First-principles data

| crystal | system | functional | remark | result |
|---|---|---|---|---|
| (100) surface of β-ZrF$_4$ | ligand transfer F* + SiBr4 → Br* + SiFBr3, which hands Br to a top Zr atom (originally bonded to 6 F), 1.54 nm² supercell | r2SCAN+rVV10 | - | Bader atomic charge of the reacting fluorine atom in the transition-state structure -0.85 e; Bader atomic charge of the reacting silicon atom in the transition-state structure 2.71 e; Bader atomic charge of the reacting bromine atom in the transition-state structure -0.57 e |
| CaF2(111) | ligand transfer F* + TiCl4 → Cl* + TiFCl3, which hands Cl to a top Ca atom (originally bonded to 7 F), 1.52 nm² cell | r2SCAN+rVV10 | - | Bader atomic charge of the reacting fluorine atom in the transition-state structure -0.73 e; Bader atomic charge of the reacting titanium atom in the transition-state structure 2.20 e; Bader atomic charge of the reacting chlorine atom in the transition-state structure -0.65 e |
| fluorinated monoclinic ZrO2(-111), with 18.0 F per nm² | ligand transfer F* + AlCl(CH3)2 → Cl* + AlF(CH3)2, which hands Cl to a top Zr atom (originally bonded to 5 F and 3 O; already with 1 Cl in place of as many F), 1.33 nm² cell | r2SCAN+rVV10 | the starting surface has a lower form; the surface is metastable, as it has a lower form | Bader atomic charge of the reacting fluorine atom in the transition-state structure -0.84 e; Bader atomic charge of the reacting aluminum atom in the transition-state structure 2.44 e; Bader atomic charge of the reacting chlorine atom in the transition-state structure -0.65 e |
| LaF$_3$(0001) surface | ligand transfer F* + SiHCl(CH3)2 → H* + SiFCl(CH3)2, which hands H to a top La atom (originally bonded to 9 F), 1.33 nm² supercell | r2SCAN+rVV10 | the saddle covers only a later part of the step | Bader atomic charge of the reacting fluorine atom in the transition-state structure -0.89 e; Bader atomic charge of the reacting silicon atom in the transition-state structure 3.04 e; Bader atomic charge of the reacting hydrogen atom in the transition-state structure -0.61 e |
| ZnF$_2$(110) with one added ZnF$_2$ unit | ligand transfer F* + BCl3 → Cl* + BFCl2, which hands Cl to the added Zn atom (originally bonded to 5 F), 1.65 nm² supercell | r2SCAN+rVV10 | - | Bader atomic charge of the reacting fluorine atom in the transition-state structure -0.86 e; Bader atomic charge of the reacting boron atom in the transition-state structure 2.23 e; Bader atomic charge of the reacting chlorine atom in the transition-state structure -0.57 e |